* GeSi4 in Cm, neutral Ge vacancy (site 2 of 2), 30-atom cell, Ge-rich: SevenNet-0 (machine-learned potential) ΔEf 2.3 eV
* AuCu3-type Pd3Lu, neutral vacancy on the lutetium sublattice, 32-atom cell, Lu-rich: MACE-MPA-0 (machine-learned potential) ΔEf 5.1 eV
* θ-Al2O3 in C2/m, neutral Al vacancy (6-fold site), 30-atom cell, Al-rich: r2SCAN+D3(BJ)-ATM ΔEf 13.5 eV
* trigonal SnSi2CGe2 in P3m1, neutral vacancy on the tin sublattice, 24-atom cell, from the pure elements: r2SCAN ΔEf 4.0 eV
* monoclinic Ge2Si5 in Cm, neutral vacancy on the germanium sublattice (site 3 of 4), 42-atom cell, Si-rich: PBE (remark: doubtful: it includes the strain energy of another functional's geometry) ΔEf 2.6 eV
* C15b SnCu4Mg, neutral hydrogen interstitial, 24-atom cell, from the pure elements: r2SCAN ΔEf 0.5 eV
* tetragonal ordered HfGe0.5Si0.5O4 in I-4, neutral silicon antisite on the hafnium site (site 2 of 2), 24-atom cell, from the pure elements: SevenNet-l3i5 (machine-learned potential) ΔEf 6.6 eV
* tetragonal NbTiC2 in P4/mmm, neutral titanium antisite on the niobium site, 32-atom cell, from the pure elements: vdW-DF2 (remark: doubtful: it includes the strain energy of another functional's geometry) ΔEf -1.1 eV